DFT results

ordered ZrI2Br0.5Cl0.5 (space group Pm), pressurized to 3 GPa by LDA => calculated E_g 0.00 eV
sodium calcium scandium fluoride (NaCaScF6) (space group P3), same cell size and shape as NaCaYF6 by MVS => calculated E_g 6.88 eV
ordered W0.5Mo0.5S0.5Se1.5 (space group Pm) by PBE0@PBE => calculated E_g 2.00 eV
Nb3MoRu2 intermetallic (space group P4/mmm), biaxial ε_∥ = -1%, (001) plane by HSE06 => calculated E_g 0.00 eV